formula & space group & system & method & result \\
\hline
bcc Cr & - & - & r2SCAN & density of states within about 0.2 eV of the Fermi level 0.604 states/eV per atom; mean Fermi velocity 5.616 10⁵ m/s \\
V₅Cr₄(100) surface & I4/mmm & 8.7 Å thick film & r2SCAN+rVV10 & density of states within about 0.2 eV of the Fermi level 1.123 states/eV per atom \\